Computed values

bare Co(0001), surface Co atom (bonded to 9 Co, and to Ga of the adsorbate; 0.2 Å above the adsorbate-free surface's top heavy atom; one of 3 alike) beside intact adsorbed GaEt3, coverage 1.19 per nm²
functional: PBEsol ΔSCF on r2SCAN+rVV10 geometries
remark: its lab check passed, but had no case like this; its calibration, in a metal, may not carry over; at best metastable, as a reacted form is lower; about the mean of a spin-split line
Co 2p3/2 binding energy (referenced to the Fermi level, calibrated to one measured line): 778.18 eV